Calculated properties

otherwise pristine 2×1-reconstructed silicon (001) surface, band of the scissor of SiH2 bonded to two Si (one mode per cell) at the reacting site before the step SiH2* → Si* + H2(g) (bridging the two atoms of one dimer (Si and Si)), cell covering 2.4 square nanometres; DFT (PBEsol); harmonic wavenumber: 829 cm-1
beta-silicon nitride (space group P6_3/m), germanium on the silicon site paired with hydrogen at an interstitial site, charge +1, C1 symmetry, local vibrational mode: the 2nd highest of 4, a bend or wag of H across its bond to N; RPBE at r²SCAN's lattice; harmonic wavenumber: 1360 cm-1
alpha-alumina (space group R-3c), carbon on the aluminum site paired with chlorine on the oxygen site, charge +2, C1 symmetry, local vibrational mode: the highest of 3, mainly a stretch of O-C; RPBE at r²SCAN's lattice (remark: its lab check passed, but had no case like this); harmonic wavenumber: 1447 cm-1
gaseous SiOBr2, name: dibromooxosilicon; ωB97X-D3(BJ); harmonic wavenumber (mode 1 of 6 in ascending order): 131 cm-1; harmonic wavenumber (mode 2 of 6 in ascending order): 234 cm-1; harmonic wavenumber (mode 3 of 6 in ascending order): 272 cm-1; harmonic wavenumber (mode 4 of 6 in ascending order): 379 cm-1; harmonic wavenumber (mode 5 of 6 in ascending order): 546 cm-1; harmonic wavenumber (mode 6 of 6 in ascending order): 1290 cm-1
m-hafnium oxide, silicon on the hafnium site paired with zirconium on the hafnium site, charge 0, C1 symmetry, local vibrational mode: the 2nd highest of 2, mainly a stretch of O-Si; HSE06 at r²SCAN's lattice (remark: its lab check passed, but had no case like this; the structure may be metastable in r2SCAN; may lie within the host's longitudinal optical band); harmonic wavenumber: 870 cm-1
gaseous InClBr2⁺, doublet, cation of: dibromochloroindium; ωB97X-D3(BJ); harmonic wavenumber (mode 1 of 6 in ascending order): 56 cm-1; harmonic wavenumber (mode 2 of 6 in ascending order): 77 cm-1; harmonic wavenumber (mode 3 of 6 in ascending order): 126 cm-1; harmonic wavenumber (mode 4 of 6 in ascending order): 186 cm-1; harmonic wavenumber (mode 5 of 6 in ascending order): 263 cm-1; harmonic wavenumber (mode 6 of 6 in ascending order): 460 cm-1
hydroxylated tetragonal SrTiO3(001), SrO-ended, with 3.3 OH that bridge two Sr and 3.3 lattice OH per nm², band of the skeletal bend at OH bonded to two Sr and Ti (mixed with the skeletal bend at OH bonded to two Sr; 3 modes per cell), cell covering 1.2 square nanometres; rev-vdW-DF2 (remark: such values missed their lab check in r2SCAN+rVV10; the real surface's full reconstruction is left out; less sure, as it couples to atoms that were held); harmonic wavenumber (intensity-weighted mean): 462 cm-1
monoclinic InGaZnO4 (IGZO) (space group P2/m), lithium on the zinc site paired with hydrogen at an interstitial site, Ga and Zn ordered in rows, charge 0, C1 symmetry, local vibrational mode: the highest of 3, mainly a stretch of O-H; r2SCAN meta-GGA (remark: rough, as the stretch pulls hard on its neighbours); harmonic wavenumber: 3039 cm-1; harmonic wavenumber (D in place of the defect's H): 2219 cm-1; harmonic wavenumber (¹⁸O in place of ¹⁶O at an O 1.00 Å from the defect's H): 3028 cm-1
wurtzite gallium nitride, silicon on the gallium site paired with hydrogen at an interstitial site, charge 0, Cs symmetry, local vibrational mode: the 3rd highest of 11; RPBE at r²SCAN's lattice; harmonic wavenumber: 1313 cm-1
gaseous PdOCl⁺, triplet, cation of: chlorooxopalladium; ωB97X-D3(BJ); harmonic wavenumber (mode 1 of 4 in ascending order): 78 cm-1; harmonic wavenumber (mode 2 of 4 in ascending order): 107 cm-1; harmonic wavenumber (mode 3 of 4 in ascending order): 228 cm-1; harmonic wavenumber (mode 4 of 4 in ascending order): 616 cm-1
α-quartz silica, fluorine on the oxygen site paired with a silicon monovacancy, charge +1, C1 symmetry, local vibrational mode: the highest of 2 found about its light atoms, an asymmetric O-O-Si stretch, in a phonon gap; PBEsol at r²SCAN's lattice (remark: its lab check passed, but had no case like this; further local modes may be missing); harmonic wavenumber (72-site cell, one k-point): 900 cm-1
gaseous GaCl2, name: gallium dichloride; ωB97X-D3(BJ); harmonic wavenumber (mode 1 of 3 in ascending order): 120 cm-1; harmonic wavenumber (mode 2 of 3 in ascending order): 387 cm-1; harmonic wavenumber (mode 3 of 3 in ascending order): 432 cm-1
HfZrO4 (space group Pc), interstitial H next to interstitial O, polar orthorhombic phase, Hf and Zr in alternate (001) planes, charge +1, at a 3-fold site of O, C1 symmetry, local vibrational mode: the 2nd highest of 4, mainly a stretch of O-O; r2SCAN meta-GGA (remark: its lab check passed, but had no case like this); harmonic wavenumber: 977 cm-1; harmonic wavenumber (¹⁸O in place of ¹⁶O at the defect's O): 952 cm-1; harmonic wavenumber (¹⁸O in place of ¹⁶O at an O 1.45 Å from the defect's O): 947 cm-1
gaseous InCl(OH)⁻, singlet, anion of: chloro(hydroxo)indium; ωB97X-D3(BJ); harmonic wavenumber (mode 1 of 6 in ascending order): 130 cm-1; harmonic wavenumber (mode 2 of 6 in ascending order): 215 cm-1; harmonic wavenumber (mode 3 of 6 in ascending order): 417 cm-1; harmonic wavenumber (mode 4 of 6 in ascending order): 471 cm-1; harmonic wavenumber (mode 5 of 6 in ascending order): 707 cm-1; harmonic wavenumber (mode 6 of 6 in ascending order): 3863 cm-1
2×1-reconstructed (100) face of germanium with each row consisting of identically oriented OH–Ge–Ge–H dimers, band of the O-H stretch of OH bonded to Ge (4 modes per cell) at the reacting site before the step O-H* + HfCl4 → O-HfCl3* + HCl, cell covering 1.3 square nanometres; r²SCAN+rVV10; harmonic wavenumber (intensity-weighted mean): 3756 cm-1; anharmonic wavenumber (Morse estimate): 3568 cm-1; harmonic wavenumber with D in place of H: 2735 cm-1
bare (0001)-oriented Ru, band of the C-H stretch of CH2 bonded to C and three Ru (the higher in wavenumber of 2 such; one mode per cell) at the reacting site before the step Et* + H* → C2H6 (earlier: C2H6 dissociates at a bond to H), cell covering 1.0 square nanometres; DFT (PBEsol) (remark: such values missed their lab check in r2SCAN+rVV10); harmonic wavenumber: 2151 cm-1